Simulation summary

A neutral Ta vacancy defect (site 3 of 3) in Ta$_3$Al$_5$ [P4/mmm, tetragonal] (supercell of 32 atoms, under aluminum-rich conditions) was studied in DFT (r2SCAN) (remark: doubtful: it includes the strain energy of another functional's geometry), where its formation energy E$_f$ equals 0.38 eV.
Within DFT (PBE), a (111) film of Fe3Pt (about 9 Å thick, with Mn for the outermost Fe) (remark: doubtful) is found to have a vacuum work function of 4.57 eV.
Within r2SCAN+rVV10, TiSi3C4 [P3m1] (remark: doubtful: it includes the strain energy of another functional's geometry) is found to have a ΔE$_f$ of -0.28 eV/atom.
Within PBE0@PBE, LiAlO2 [P41212] is found to have a calculated direct gap E$_g$,dir of 7.205 eV.
Within DFT (PBE), ordered YSc$_{0.5}$In$_{0.5}$N$_2$ [R3m, rhombohedral] is found to have a cell length a of 3.387 angstrom and a length of lattice vector c of 32.60 angstrom.
Within DFT (PBE), In3Al2AsSb4 [Cm] is found to have a cell length a of 14.99 angstrom, a b-axis length of 4.489 angstrom and a length of lattice vector c of 11.07 angstrom.
Within DFT (PBE), a neutral Ge vacancy defect in GeSi$_2$N$_4$ [P2$_1$/m, monoclinic] (28-site supercell) (remark: doubtful) is found to have a largest single-site spin moment (m$_{max}$) of 0.580 Bohr magnetons.
Within DFT (r2SCAN), a neutral Zr vacancy defect in ordered Zr$_{0.25}$Ti$_{0.75}$Si [Cmc2$_1$, orthorhombic] (32-site supercell) is found to have a N(E) within ~0.4 eV of E$_F$ of 0.449 states/eV per atom.
A (100)-oriented surface of B$_2$Te$_5$ [I4/m, tetragonal] (t$_{film}$ = 4.0 Å) was studied in r2SCAN+D3(BJ)-ATM+SOC (remark: doubtful: it includes the strain energy of another functional's geometry), where its surface energy σ equals 0.42 J m-2.
Within r2SCAN0, Sn on the Al site in InAlS$_3$ [R$\bar{3}$, rhombohedral] (1-in-6 replacement) is found to have a calculated widest gap in the density of states around E$_F$ of 1.743 eV and a calculated ε(lowest unoccupied) − ε(highest occupied) of 0.000 eV.
Sr$_2$CuO$_2$I$_2$ [I4/mmm, tetragonal] was studied in DFT (LDA), where its N(E) within ~0.2 eV of E$_F$ equals 0.173 states/eV per atom.
Within PBE+D3(BJ), Sn on the Ga site (site 3 of 3) in ordered In$_{0.25}$Ga$_{0.75}$Se [P3m1, trigonal] (16.7% Sn substitution) (remark: doubtful) is found to have a total magnetic moment per cell of 0.155 Bohr magnetons and a largest single-site spin moment (m$_{max}$) of 0.020 Bohr magnetons.
A (001)-oriented surface of diamond cubic Si (H-capped slab of thickness 5.5 Å) was studied in DFT (PBE), where its ionization potential (IP) equals 5.40 eV.
Within r2SCAN+D3(BJ), a sheet of 4H-SnS2 [P63mc] (1 layer) is found to have an ionization potential (IP) of 7.08 eV. Experiment gives SnS2 (P-3m1) an ionisation energy of 6.44 eV (single crystal, 300 K, slight surface contamination, possible band bending, XPS).
As on the Te site (site 1 of 3) in ordered Sb$_2$Se$_{1.5}$Te$_{1.5}$ [Pm, monoclinic] (1-in-12 replacement) was studied in PET-OMat-S+D3(BJ) (machine-learned potential), where its substitutional energy equals 0.65 eV.
A (100)-oriented surface of ordered Si$_{0.5}$Ge$_{0.5}$ [I$\bar{4}$m2, tetragonal] (H-capped slab of thickness 3.9 Å) was studied in DFT (PBEsol), where its distance between the slab's top and bottom atomic planes, not counting H equals 2.012 angstrom and its minimum pair distance r$_{min}$ (H atoms omitted) equals 2.341 angstrom.
ordered Mg$_{0.5}$Zn$_{0.5}$O [P3m1, trigonal] was studied in DFT (PBEsol), where its atomic volume equals 11.9 Å3/atom.
Ge on the Sb site in ordered Ga$_{0.5}$Al$_{0.5}$As$_{0.5}$Sb$_{0.5}$ [P3m1, trigonal] (biaxially strained by -2% in the ordered crystal's own (0001) plane, 1 out of 9) was studied in DFT (PBE) (remark: doubtful: it includes the strain energy of another functional's geometry), where its substitutional energy equals -0.28 eV.
Within HSE06@PBE, LaSi2NbO8 [I-4m2] is found to have a calculated widest gap in the density of states around E$_F$ of 4.323 eV and a calculated ε(lowest unoccupied) − ε(highest occupied) of 4.323 eV.
Within LAK, a neutral O interstitial in TiTaWN3 [P3m1] (24-atom cell) (remark: doubtful: the average over energy may be far from the value at the Fermi level itself, and can even change the other way) is found to have a N(E) within ~0.4 eV of E$_F$ of 0.222 states/eV per atom.
A (11$\bar{2}$0)-oriented surface of alpha-GeTe (t$_{film}$ = 4.2 Å) was studied in DFT (PBE) (remark: doubtful: it includes the strain energy of another functional's geometry), where its surface energy σ equals 0.14 J m-2.
A neutral Ge vacancy defect (site 5 of 6) in ordered Ge$_{0.75}$Si$_{0.25}$ [P3m1, trigonal] (supercell of 32 atoms, under germanium-rich conditions) was studied in DFT (PBEsol) (remark: doubtful), where its formation energy E$_f$ equals 2.18 eV.
ordered Na$_{0.75}$Li$_{0.25}$NbO$_3$ [R3, rhombohedral] was studied in SevenNet-l3i5 (machine-learned potential), where its transverse sound velocity v$_t$ of the polycrystalline aggregate equals 2.892 km/s and its Θ$_D$ (elastic) equals 409.0 K.
ordered Al$_{0.5}$Ga$_{0.5}$As [P4/mmm, tetragonal] was studied in DFT (PBE), where its N(E) within ~0.2 eV of E$_F$ equals 0.528 states/eV per atom.